{"formula": "Cr0.125Zn0.875O", "sg": "P6_3mc", "case": "random substitutional alloy", "xc": "DFT-r2SCAN", "mixing energy [meV atom⁻¹]": 32.4, "interaction parameter Ω [eV per shared site]": 0.593, "ρ_calc [g/cm3]": 5.62, "volume expansion relative to Vegard's rule [%]": 0.6}
{"formula": "CuCo0.5Ti1.5S4", "sg": "Fd-3m", "case": "random substitutional alloy", "xc": "DFT-r2SCAN", "mixing energy [meV atom⁻¹]": 16.8, "interaction parameter Ω [eV per shared site]": 0.314, "net spin magnetic moment per atom [μ_B/atom]": 0.07, "ρ_calc [g/cm3]": 4.05, "volume expansion relative to Vegard's rule [%]": 0.7}
{"formula": "ZrSe0.75S2.25", "sg": "P21/m", "case": "random alloy", "xc": "r2SCAN+rVV10", "mixing energy [meV atom⁻¹]": 8.0, "interaction parameter Ω [eV per shared site]": 0.057, "ρ_calc [g/cm3]": 4.24, "volume expansion relative to Vegard's rule [%]": 0.5}
{"formula": "Sn0.25Mo0.75O2", "sg": "P4_2/mnm", "case": "random substitutional alloy", "xc": "r2SCAN+U", "mixing energy [meV atom⁻¹]": 13.3, "interaction parameter Ω [eV per shared site]": 0.214, "net spin magnetic moment per atom [μ_B/atom]": 0.50, "ρ_calc [g/cm3]": 6.31, "volume expansion relative to Vegard's rule [%]": 0.2}
{"formula": "Cr2Ga0.75Al0.25C", "sg": "P63/mmc", "case": "random alloy", "xc": "DFT-r2SCAN", "mixing energy [meV atom⁻¹]": 10.4, "interaction parameter Ω [eV per shared site]": 0.221, "net spin magnetic moment per atom [μ_B/atom]": 0.00, "ρ_calc [g/cm3]": 6.14, "volume expansion relative to Vegard's rule [%]": 1.1}
{"formula": "Ge0.371Pb0.629Te", "sg": "Fm-3m", "case": "random substitutional alloy", "xc": "r2SCAN+rVV10", "remark": "The cell didn't keep the structure that is given, since the atoms of one kind of site moved 0.13 Å together, so its values are those of a distorted form", "mixing energy [meV atom⁻¹]": 21.4, "interaction parameter Ω [eV per shared site]": 0.183, "ρ_calc [g/cm3]": 7.39, "volume expansion relative to Vegard's rule [%]": 3.0}
{"formula": "Y0.267Pb0.733Te", "sg": "Fm-3m", "case": "random substitutional alloy", "xc": "r2SCAN+rVV10", "remark": "The cell didn't keep the structure that is given, since its atoms moved up to 1.7 Å from their sites, so its values are those of a distorted form", "mixing energy [meV atom⁻¹]": -10.3, "interaction parameter Ω [eV per shared site]": -0.106, "ρ_calc [g/cm3]": 7.50, "volume expansion relative to Vegard's rule [%]": 2.7}
{"formula": "ZnTe0.378Se0.622", "sg": "F-43m", "case": "random alloy", "xc": "r2SCAN+rVV10", "mixing energy [meV atom⁻¹]": 18.6, "interaction parameter Ω [eV per shared site]": 0.158, "ρ_calc [g/cm3]": 5.52, "volume expansion relative to Vegard's rule [%]": -0.1}
{"formula": "Mn0.75Pb0.25Se", "sg": "Fm-3m", "case": "random substitutional alloy", "xc": "r2SCAN+rVV10", "mixing energy [meV atom⁻¹]": 57.6, "interaction parameter Ω [eV per shared site]": 0.615, "ρ_calc [g/cm3]": 6.47, "volume expansion relative to Vegard's rule [%]": 1.5}
{"formula": "Lu2Ru1.75Sn0.25O7", "sg": "Fd-3m", "case": "random alloy", "xc": "DFT-r2SCAN", "mixing energy [meV atom⁻¹]": 3.8, "interaction parameter Ω [eV per shared site]": 0.192, "net spin magnetic moment per atom [μ_B/atom]": 0.00, "ρ_calc [g/cm3]": 8.66, "volume expansion relative to Vegard's rule [%]": 0.0}
{"formula": "Ti2In0.5Al0.5N", "sg": "P6_3/mmc", "case": "random substitutional alloy", "xc": "DFT-r2SCAN", "mixing energy [meV atom⁻¹]": 6.9, "interaction parameter Ω [eV per shared site]": 0.111, "ρ_calc [g/cm3]": 5.48, "volume expansion relative to Vegard's rule [%]": 0.1}
{"formula": "La2MgRh0.75Ti0.25O6", "sg": "P21/c", "case": "random alloy", "xc": "DFT-r2SCAN", "mixing energy [meV atom⁻¹]": 0.5, "interaction parameter Ω [eV per shared site]": 0.026, "net spin magnetic moment per atom [μ_B/atom]": 0.08, "ρ_calc [g/cm3]": 6.59, "volume expansion relative to Vegard's rule [%]": 0.0}